Calculated properties

Sr₂Pt₃AuGa₄ [C222], Si-on-Ga substitution (SiGa) (site 2 of 3), 1 in every 12 substituted by PBEsol → density of states within about 0.4 eV of the Fermi level 0.497 states/eV per atom
MgV2O6 [C2/m], As substituting for O (2-fold site), 1 in 36 by LDA (remark: doubtful: this method may have relaxed the cell to another structure than the given one) → theoretical widest gap near the Fermi level 0.800 eV, theoretical gap between filled and empty levels 0.264 eV
Rh4Co [I4/m], neutral Co-on-Rh antisite, 30-atom cell, Co-rich by PBEsol → formation energy 0.25 eV
SrNi4P2 [Cmmm] by PBEsol (remark: without LO-TO splitting) → highest zone-center phonon frequency 408 cm-1
La₂Au₄ZnGa₃ [P4̄m2], In-on-Ga substitution (InGa) (5-fold site), 1 in every 12 substituted by r2SCAN+SOC → density of states within about 0.4 eV of the Fermi level 0.521 states/eV per atom
GaBN2 [Amm2] by r2SCAN+rVV10 (remark: doubtful) → hole mass (harmonic mean over directions) 1.762 m_e
TaW₂ [I4/mmm], Mo-on-W substitution (MoW), 1 in every 18 substituted by r²SCAN → lattice constant a 3.197 Å, lattice constant c 9.657 Å, mean distance from the doped site to its 8 nearest neighbours 2.762 Å, change in volume per atom -0.060 %
Pd₂Cu₇AlSn₂ [Imm2] by BLYP → density of states within about 0.4 eV of the Fermi level 0.323 states/eV per atom
IrCu2Al9 [P4/mmm], neutral Ir vacancy, 48-atom cell by r²SCAN → mean outward shift of the defect site's first shell of neighbours -0.001 Å, largest shift of a host atom 0.245 Å
In₂Al₅As₆Sb [Cm] by r²SCAN → lattice constant a 18.07 Å, lattice constant b 4.150 Å, lattice constant c 10.14 Å
NiAu₃ [P4/mmm], Ag-on-Au substitution (AgAu) (next to 12 Au), 1 in every 24 substituted by r2SCAN+SOC → density of states within about 0.4 eV of the Fermi level 0.821 states/eV per atom
RhNi₃Si₂ [Pmc2₁], (110) facet, t_film = 9.6 Å by PBEsol → surface energy 2.69 J/m2
Ti4Ru8SnGe3 [Pm-3m] by r²SCAN → energy of mixing from TiRu2Ge and TiRu2Sn in the Fm-3m structure 12.56 meV/atom
MnFe₃PdNi [Pm], Au-on-Pd substitution (AuPd), 1 in every 6 substituted by HSE12s (remark: doubtful: a reported test of magnetic order or of stability may not show what is said of it) → net spin moment of the cell 91.12 μB, largest spin moment on one atom 4.170 μB
K2AgVCl6 [P-3m1], (10-10) surface, 11.9 Å film by r²SCAN → ionization energy 5.31 eV
MnFe₄Pd₂Ni [P4/mmm] by PBEsol → theoretical band gap 0.00 eV